Calculated properties

We ran PBEsol+DMFT at 600 K on CrNa<sub>2</sub>Se<sub>2</sub> (Immm, orthorhombic) (double counting: following, kelvin: 600) and found that its magnetic-ion character at the poorer band edge in DMFT, set to 0 if gapless or if a wide band determines the gap is 46 % and its site-averaged persistent magnetic moment μ_Cr in DMFT is 4.1 μB.
When L21 Co<sub>2</sub>FeSi (double counting: fixed, kelvin: 600) is calculated with PBEsol+DMFT at 600 K with a fixed double counting, the magnetic-ion character at the poorer band edge in DMFT, set to 0 if gapless or if a wide band determines the gap is 0.0 %.
We ran PBEsol+DMFT at 600 K with U = 5.8 eV on B<sub>2</sub>MnO<sub>4</sub> (P2<sub>1</sub>, monoclinic) (u: 5.8, double counting: following, kelvin: 600) and found that its magnetic-ion character at the poorer band edge in DMFT, set to 0 if gapless or if a wide band determines the gap is 71 %.
We ran PBEsol+DMFT at 600 K with a fixed double counting on Be<sub>3</sub>Fe (Pm-3m, cubic) (double counting: fixed, kelvin: 600) and found that its magnetic-ion character at the poorer band edge in DMFT, set to 0 if gapless or if a wide band determines the gap is 0.0 %.
When sodium titanium disulfide (R-3m, rhombohedral) (j: 0.0, double counting: fixed, kelvin: 600) is calculated with PBEsol+DMFT at 600 K with J = 0 eV and a fixed double counting, the magnetic-ion character at the poorer band edge in DMFT, set to 0 if gapless or if a wide band determines the gap is 0.0 %.
When BaTi2As2O (P4/mmm) is calculated with PBEsol+DMFT at 600 K with a fixed double counting, the magnetic-ion character at the poorer band edge in DMFT, set to 0 if gapless or if a wide band determines the gap is 0.0 %.
We ran PBEsol+DMFT at 600 K with a fixed double counting on Cr<sub>3</sub>Ge<sub>3</sub>HfTi<sub>2</sub> (Pnma, orthorhombic) and found that its magnetic-ion character at the poorer band edge in DMFT, set to 0 if gapless or if a wide band determines the gap is 0.0 %.
When Lu<sub>2</sub>MnS<sub>4</sub> (Fd-3m, cubic) (double counting: following, kelvin: 600) is calculated with PBEsol+DMFT at 600 K, the magnetic-ion character at the poorer band edge in DMFT, set to 0 if gapless or if a wide band determines the gap is 1 %.
We ran PBEsol+DMFT at 600 K on Li4CrF7 (F-43m) and found that its magnetic-ion character at the poorer band edge in DMFT, set to 0 if gapless or if a wide band determines the gap is 90 % and its site-averaged persistent magnetic moment μ_Cr in DMFT is 2.9 μB.
We ran PBEsol+DMFT at 600 K on FeMoF6 (R-3) (double counting: following, kelvin: 600) and found that its magnetic-ion character at the poorer band edge in DMFT, set to 0 if gapless or if a wide band determines the gap is 86 %.
We ran PBEsol+DMFT at 600 K with a fixed double counting on FePd<sub>3</sub> (P6<sub>3</sub>/mmc, hexagonal) (double counting: fixed, kelvin: 600) and found that its magnetic-ion character at the poorer band edge in DMFT, set to 0 if gapless or if a wide band determines the gap is 0.0 %.
When C<sub>2</sub>FeSc (P4/nmm, tetragonal) (double counting: fixed, kelvin: 600) is calculated with PBEsol+DMFT at 600 K with a fixed double counting, the magnetic-ion character at the poorer band edge in DMFT, set to 0 if gapless or if a wide band determines the gap is 0.0 %.